Simulation summary

[PBEsol on HSE06 geometries] diamond cubic silicon (Fd-3m, cubic), pair made of substitutional germanium and iron at an interstitial site, charge +1, spin 3/2, about Cs symmetry, nucleus: Si with 4 Si at 2.35 to 2.39 Å and 1 Fe at 2.78 Å, 2.78 Å from the atom with the most spin, mean of 2 alike: site spin magnetisation (Voronoi-cell integration) = -0.004 electrons
[HSE06] 4H-silicon carbide (P63mc, hexagonal), tungsten at the silicon position, 4H polytype, charge 0, spin 1, on the quasi-cubic site of Si, about C3v symmetry, nucleus: Si with 4 C at 1.87 to 1.89 Å, 3.13 Å from the atom with the most spin, mean of 6 alike: site spin magnetisation (Voronoi-cell integration) = 0.021 electrons, l = 0 projected spin population in the atom's PAW sphere = 0.006 electrons, PAW-sphere p spin population of the atom = 0.010 electrons